Calculated properties

[DFT (r2SCAN)] tetragonal rhodium cobalt phosphide (RhCoP) in P4/nmm, (100) slab, 8.7 Å film: nearest-neighbor distance averaged over all atoms = 2.211 angstrom, slab thickness between the outermost nuclei = 7.010 angstrom, shortest interatomic contact = 2.165 angstrom
[hybrid DFT (HSE06)] BeCu2SiS4 in I-42m, Pb substituting for Cu, 1 in 10 (remark: doubtful): cell spin magnetic moment = 0.000 Bohr magnetons, largest local magnetic moment (spin contribution) = 0.000 Bohr magnetons
[rVV10] Ga2SeS in Pm, sheet, 1 layer: VBM depth below vacuum = 6.11 eV
[HISS] orthorhombic cesium rubidium manganese oxide (Cs2RbMnO4) in Imm2, (100) slab, 12.5 Å film: calculated bandgap energy = 3.77 eV